First-principles data

linear response in r2SCAN predicts that Sc<sub>3</sub>Ti<sub>5</sub>N<sub>8</sub> (space group No. 166) has a r2SCAN electron-phonon coupling strength of 0.54.

linear response in r2SCAN predicts that AcNi<sub>2</sub>Ge (space group No. 166) has a r2SCAN electron-phonon coupling strength of 0.34.